Simulation summary

r²SCAN+U predicts that SrTiO2 in P4/nmm has a mean atomic volume of 14.8 Å^3/atom.
r²SCAN+rVV10 gives monoclinic MnZr3N5 in P21/c a mean atomic volume of 12.8 Å^3/atom.
r2SCAN meta-GGA predicts that tetragonal Lu2RuO5 in P42/m has a mean atomic volume of 12.5 Å^3/atom.
r2SCAN meta-GGA predicts that tetragonal MnCoGa in I-4m2 has a mean atomic volume of 14.4 Å^3/atom.